Simulation summary

r²SCAN run on Ti-Nb-V-Ir compound TiNbVIr in F4̄3m finished: formation energy per atom = -0.5 eV per atom
r²SCAN run on double perovskite Ca₂NiWO₆(010) slab, d_slab = 11.0 Å finished: IP = 5.4 eV
r²SCAN run on Cu3AsS4 in I-42m, Ga substituting for Cu (site 1 of 2), 1 in 12 finished: electronic DOS in a window of about ±0.4 eV centered on the Fermi energy = 0.277 states/eV per atom
r2SCAN+rVV10 run on HfSnS₃Te in P3m1 (remark: doubtful) finished: electronic DOS in a window of about ±0.4 eV centered on the Fermi energy = 0.217 states/eV per atom
HSEsol run on Sc-Ru-Ga-Al compound Sc₃RuGa₂Al₃ in P6̄2m, (101̄0)-oriented surface, d_slab = 17.2 Å finished: calculated energy band gap = 0.0 eV
GGA-PBEsol run on Ca-Rh-Pt-Sn compound Ca₂RhPt₃Sn₄ in P4̄m2, neutral V_Ca defect, 30-atom host supercell finished: electronic DOS in a window of about ±0.4 eV centered on the Fermi energy = 0.465 states/eV per atom
rVV10 run on Mn₂SCl₂ in C2/m, neutral Cl_S defect, 30-atom host supercell (remark: doubtful) finished: M_tot per cell = 0.000 μB, max. atomic spin moment ms = 4.279 μB
r²SCAN run on Y-Sc-Al compound Y₃ScAl₄ in P4/mmm, (110)-oriented surface, d_slab = 12.4 Å finished: WF = 3.5 eV
r2SCAN+D3(BJ) run on lanthanum hafnium oxide (La₂HfO₅) in C2/c, neutral V_O defect (site 3 of 3), 48-site supercell, all Δμ = 0 relative to the elemental phases (remark: doubtful: the cell isn't fully relaxed) finished: formation enthalpy = 6.9 eV
PBEsol+D3(BJ) run on Mg-In-Sn compound Mg₄In₄Sn in I4/mmm, (001)-oriented surface, d_slab = 4.4 Å (remark: doubtful: it includes the strain energy of another functional's geometry) finished: surface energy per unit area = 0.9 J m-2
r²SCAN run on W-Mn-Al compound WMn₂Al in Fm3̄m, (110)-oriented surface, d_slab = 8.3 Å finished: electronic DOS in a window of about ±0.2 eV centered on the Fermi energy = 0.462 states/eV per atom, spin polarization near the Fermi level = -73.54 %, max. atomic spin moment ms = 3.002 μB
r²SCAN run on Sr2NbN3 in C2/c, P substituting for N (site 3 of 4), 1 in 12 finished: substitution energy E_sub = 0.6 eV
HSE run on zinc ruthenium oxide (Zn₄RuO₆) in R3̄c finished: magnetization M = 0.2 Bohr magnetons per atom
LDA run on AsS₂ in P3̄m1 finished: electronic DOS in a window of about ±0.4 eV centered on the Fermi energy = 0.435 states/eV per atom
r²SCAN run on SrMg2Au4Al in R-3m, neutral Mg vacancy, 32-atom cell, from the pure elements finished: formation enthalpy = 1.3 eV
r²SCAN run on titanium arsenide (Ti₂As) in P31m, neutral V_As defect (site 2 of 2), 54-atom host supercell finished: average nearest-neighbor outward relaxation at the defect site = -0.090 Å, largest host-atom relaxation distance = 0.444 Å